Fe1 Se3 Ta1 [P21/m] by r2SCAN+rVV10 -> E_f -0.70 eV atom⁻¹
Al1 As1 Ga1 P1 [R3m], interstitial N by the study of a defect (r2SCAN, against HSE06's band edges) -> ΔEf of the defect at midgap under optimal growth conditions for its formation 3.40 eV, formation energy of the interstitial with the Fermi level at midgap, referenced to the pure element 1.48 eV
Bi1 La2 Te1 [I41/amd] by DFT (PBEsol) -> K0 58 GPa
AgIn16Ga15Sb32 [I-4m2] by r2SCAN+rVV10 -> shear modulus G 22 GPa, Young's modulus 57 GPa
La3SbSe2 [Immm] by DFT (r2SCAN) -> magnetic moment 0.00 μ_B/atom
Rh1 Sn2 [I4/mcm], NM calculation by DFT (r2SCAN) -> theoretical E_gap 0.00 eV; vs measured: Rh1 Sn2 (C16, I4/mcm): band gap = 0 eV (a metal, no gap)
B4 Os1 Th1(010) surface [Cmmm] by r2SCAN+rVV10 -> specific surface energy 2.66 J/m^2
Co1 Ni8 [I4/mmm] by r2SCAN+rVV10 -> E_f -0.01 eV atom⁻¹
InWO4 [Cmmm] by r2SCAN+rVV10 -> K0 220 GPa
Cd3SiO5 [P4/nmm] by r2SCAN+rVV10 -> mean atomic volume 12.8 Å³ per atom
Bi1 Er5 Pt2 [I4/mcm] by r2SCAN+rVV10 -> mean atomic volume 24.7 Å³ per atom
Bi3 O6 Sc1 [R-3] by hybrid DFT (HSE06) -> theoretical direct gap Eg^dir 3.61 eV, theoretical band-gap energy (incl. SOC) 3.20 eV
Pt(110) surface [Fm-3m] by r2SCAN+rVV10 -> specific surface energy 2.36 J/m^2; vs measured: Pt (Fm-3m): mean surface energy = 2.28 J/m² (solid at melting point)
Ta5W5Mo2 [P4/mmm] by DFT (r2SCAN) -> magnetic moment 0.00 μ_B/atom
CsHf2(AsO4)3 [R-3c] by r2SCAN+rVV10 -> K0 91 GPa
La36W5MoO72 [P-1] by DFT (r2SCAN) -> volumetric mass density 6.51 g/cm³, ΔE vs. competing phases 1 meV per atom, atomization energy per atom 6.93 eV atom⁻¹